A freestanding (111) thin film (t = 1.84 nm) of cubic cobalt silicide CoSi2 in Fm-3m (18 atomic layers thick, Si surface and Co subsurface layers 0.77 Å apart on each side before relaxation, [10-1] transport at 300 K, resolved by projection onto atom-centered spheres) was studied in r²SCAN, where its relative contribution of atomic layer 1 from the top (silicon) to the ballistic conductance equals 2.8 %, its relative contribution of atomic layer 2 from the top (cobalt) to the ballistic conductance equals 15.3 %, its relative contribution of atomic layer 3 from the top (silicon) to the ballistic conductance equals 1.9 %, its relative contribution of atomic layer 4 from the top (silicon) to the ballistic conductance equals 1.7 %, its relative contribution of atomic layer 5 from the top (cobalt) to the ballistic conductance equals 11.6 % and its relative contribution of atomic layer 6 from the top (silicon) to the ballistic conductance equals 1.7 %.
An isolated [111] wire in vacuum, 1.25 nm in diameter, of cubic Pt in Fm-3m (55 atoms per unit cell, T = 300 K, transport along the wire axis, projected onto atomic spheres) was studied in GGA-PBEsol, where its relative contribution of under-coordinated atoms to the ballistic conductance equals 61.0 %.
A freestanding (11-20) thin film (t = 1.17 nm) of hexagonal tantalum nitride TaN in P-6m2 (8 ML, T = 300 K, I ∥ [0001], atomic-sphere projection) was studied in r²SCAN (remark: magnetic here, unlike the bulk, perhaps spuriously; functionals differ widely on its moments; another spin state competes), where its G_layer/G_total (ballistic, layer 1 from the top, Ta/N) equals 27.7 %, its G_layer/G_total (ballistic, layer 2 from the top, Ta/N) equals 13.1 %, its G_layer/G_total (ballistic, layer 3 from the top, Ta/N) equals 5.4 %, its G_layer/G_total (ballistic, layer 4 from the top, Ta/N) equals 3.8 %, its G_layer/G_total (ballistic, layer 5 from the top, Ta/N) equals 3.7 % and its G_layer/G_total (ballistic, layer 6 from the top, Ta/N) equals 5.4 %.
Within r²SCAN, a freestanding (110) thin film (t = 0.68 nm) of cubic Ir in Fm-3m (slab of 5 atomic layers, ordered O adlayer (9.5 atoms/nm²) on the top surface, 300 K, transport along [1-10], projected onto atomic spheres) is found to have a ballistic conductance fraction on the O adatoms of 4.6 %, a proportion of the total ballistic conductance G_bal in atomic plane 1, counting from the top of 17.6 %, a proportion of the total ballistic conductance G_bal in atomic plane 2, counting from the top of 21.1 %, a proportion of the total ballistic conductance G_bal in atomic plane 3, counting from the top of 13.8 %, a proportion of the total ballistic conductance G_bal in atomic plane 4, counting from the top of 19.1 % and a proportion of the total ballistic conductance G_bal in atomic plane 5, counting from the top of 23.8 %.
A free-standing 1.21 nm thick (110) film of NiAl in Pm-3m (6 atomic layers, with 8.6 Cl atoms/nm² adsorbed in an ordered layer on the top face, 300 K, current along [001], by projection on atomic spheres) was studied in r²SCAN (remark: the adsorbed atoms are so close that they probably repel and overlap), where its ballistic conductance fraction on the Cl adatoms equals 1.7 %, its G_layer/G_total (ballistic, layer 1 from the top, Al/Ni) equals 13.9 %, its G_layer/G_total (ballistic, layer 2 from the top, Al/Ni) equals 15.7 %, its G_layer/G_total (ballistic, layer 3 from the top, Al/Ni) equals 15.8 %, its G_layer/G_total (ballistic, layer 4 from the top, Al/Ni) equals 16.1 % and its G_layer/G_total (ballistic, layer 5 from the top, Al/Ni) equals 16.2 %.
An isolated [100] wire in vacuum, 1.85 nm in diameter, of cubic intermetallic IrAl in Pm-3m (60-atom Al30Ir30 repeat unit, axial transport at 300 K, atomic-sphere projection) was studied in r²SCAN (remark: the k-mesh may miscount a channel), where its relative contribution of under-coordinated atoms to the ballistic conductance equals 60.0 %.
Within r²SCAN, a freestanding (100) thin film (t = 1.02 nm) of cubic ruthenium silicide RuSi in Pm-3m (7 atomic layers thick, Si-terminated top and bottom, current in the [010] direction at 300 K, site-projected within atomic spheres) (remark: magnetic here, unlike the bulk, perhaps spuriously; functionals differ widely on its moments) is found to have a relative contribution of atomic layer 1 from the top (silicon) to the ballistic conductance of 15.9 %, a relative contribution of atomic layer 2 from the top (ruthenium) to the ballistic conductance of 22.0 %, a relative contribution of atomic layer 3 from the top (silicon) to the ballistic conductance of 3.9 % and a relative contribution of atomic layer 4 from the top (ruthenium) to the ballistic conductance of 16.5 %.
A free-standing 0.98 nm thick (100) film of PtAl in P213 (8 atomic layers, both faces Al/Pt-terminated and cut 0.92 Å above the next Al/Pt layer, 300 K, current along the less conductive in-plane <100> axis, by projection on atomic spheres) was studied in r²SCAN, where its G_layer/G_total (ballistic, layer 1 from the top, Al/Pt) equals 14.9 %, its G_layer/G_total (ballistic, layer 2 from the top, Al/Pt) equals 14.6 %, its G_layer/G_total (ballistic, layer 3 from the top, Al/Pt) equals 9.5 %, its G_layer/G_total (ballistic, layer 4 from the top, Al/Pt) equals 11.1 %, its G_layer/G_total (ballistic, layer 5 from the top, Al/Pt) equals 10.3 % and its G_layer/G_total (ballistic, layer 6 from the top, Al/Pt) equals 10.3 %.